DFT results

[r2SCAN meta-GGA] ordered Hf0.2Zr0.8Zn(110) surface in P4/mmm, 7.0 Å thick film: DOS within ~0.2 eV of EF = 0.898 states/eV per atom
[HISS] Co3Cu(11-20) surface in R-3m, 3.7 Å thick film (remark: doubtful: the cells may be in different spin or electronic states, so their differences needn't come from the stated change): DOS within ~0.2 eV of EF = 0.168 states/eV per atom, electron spin polarization in an energy window around EF = 12.80 %, largest on-site spin moment = 2.340 μ_B